Simulation summary

Co4HfZrSi4 in No. 65, under +1.8% shear between [010] and [100] | PET-OMat-S (machine-learned potential) | E_strain 1.440 meV/atom | shear stress component 1.885 GPa
CuSe in Cmcm, +0.75% uniaxial strain along [001] | PET-MAD-S 1.6 (machine-learned potential) | E_strain 0.349 meV/atom | uniaxial stress (+ tensile, − compressive) 0.740 GPa
TiSn3O8 in No. 71, ε_[100] = -4.5%, uniaxial | GGA-PBE | E_strain 25.10 meV/atom | uniaxial stress (+ tensile, − compressive) -15.02 GPa
Nb5N6 in No. 193, +3.6% uniaxial deformation along [11-20], cell otherwise fixed | GGA-PBEsol | E_strain 21.27 meV/atom | uniaxial stress (+ tensile, − compressive) 17.03 GPa
Cs2SnBr3I3 in No. 42, (001) plane strained biaxially by +1.5% | GGA-PBE | E_strain 0.537 meV/atom | mean biaxial stress (tension positive) 0.140 GPa
Sr7CaTi8O24 in Pm-3m, -0.5% biaxial strain in the (111) plane | rigid-ion Morse (force field) | E_strain 0.717 meV/atom | mean biaxial stress (tension positive) -1.933 GPa
4H-silicon carbide, ε_[11-20] = +2%, uniaxial | Tersoff (force field) | E_strain 5.734 meV/atom | uniaxial stress (+ tensile, − compressive) 8.854 GPa
InGaAs2 in No. 8, ε_[100] = +2.4%, uniaxial | MACE-MPA-0 (machine-learned potential) | E_strain 3.137 meV/atom | uniaxial stress (+ tensile, − compressive) 1.589 GPa
TiMoS4 in No. 187, ε_[1-100] = -1.5%, uniaxial | rev-vdW-DF2 | E_strain 2.209 meV/atom | uniaxial stress (+ tensile, − compressive) -2.469 GPa
TiWCo4 in No. 216, ε_biax = +2.25% in the (111) plane, all other strains zero | EAM (force field) | E_strain 17.14 meV/atom | mean biaxial stress (tension positive) 8.864 GPa
Tl2OsCl3Br3 in No. 42, (001) plane strained biaxially by +2.4% | SevenNet-l3i5 (machine-learned potential) | E_strain 1.315 meV/atom | mean biaxial stress (tension positive) 0.268 GPa
GeSb2STe3, sheet, +3% uniaxial strain in its plane, at right angles to a shortest lattice vector, other dimensions held | GGA-PBEsol | E_strain 4.743 meV/atom | uniaxial stress (tension positive) 2.561 N/m
L12 lanthanum tristannide in No. 221, ε_[001] = +2.25%, uniaxial | GGA-PBEsol | E_strain 2.601 meV/atom | uniaxial stress (+ tensile, − compressive) 1.257 GPa
Bi2Te3 in R-3m, -0.75% biaxial strain in the (0001) plane | PET-OMAD-S+D3(BJ) (machine-learned potential) | E_strain 0.486 meV/atom | mean biaxial stress (tension positive) -0.355 GPa
cubic SrTiO3 in Pm-3m, -0.8% biaxial strain in the (001) plane | rigid-ion Morse (force field) | E_strain 1.271 meV/atom | mean biaxial stress (tension positive) -2.135 GPa
TaCuAl10 in No. 148, +2% uniaxial deformation along [0001], cell otherwise fixed | EAM (force field) (remark: doubtful: it relaxed to a cell whose proportions differ from the given one's by over 8%) | E_strain 2.249 meV/atom | uniaxial stress (+ tensile, − compressive) 2.129 GPa
zinc-blende indium arsenide in No. 216, ε_biax = +2.4% in the (111) plane, all other strains zero | GFN1-xTB (tight binding) | E_strain 11.24 meV/atom | mean biaxial stress (tension positive) 2.529 GPa
InAlN2 in No. 156, ε_[0001] = -1.5%, uniaxial | WC | E_strain 2.623 meV/atom | uniaxial stress (+ tensile, − compressive) -4.150 GPa
body-centered cubic molybdenum, (001) plane strained biaxially by +0.75% | PET-OMat-S (machine-learned potential) | E_strain 2.618 meV/atom | mean biaxial stress (tension positive) 3.504 GPa
Ta2Se8I in I422, +1.6% biaxial strain in the (001) plane | PET-OMat-S (machine-learned potential) | E_strain 1.363 meV/atom | mean biaxial stress (tension positive) 0.455 GPa
WMo3S4Se4 in No. 156, under +1.8% shear between [11-20] and [1-100] | GFN1-xTB (tight binding) | E_strain 1.107 meV/atom | shear stress component 1.065 GPa
alpha-silver antimony sulfide in No. 15, ε_[001] = -0.75%, uniaxial | GGA-PBE | E_strain 0.147 meV/atom | uniaxial stress (+ tensile, − compressive) -0.242 GPa | direction-averaged hole mass mh (harmonic mean) 1.189 m_0
ZnNi3O4 in No. 166, (0001) plane strained biaxially by +2% | rigid-ion Morse (force field) | E_strain 8.470 meV/atom | mean biaxial stress (tension positive) 7.167 GPa
Ga4PAsSb2 in No. 1, ε_[100] = +0.75%, uniaxial | PET-OMat-S (machine-learned potential) | E_strain 0.408 meV/atom | uniaxial stress (+ tensile, − compressive) 0.661 GPa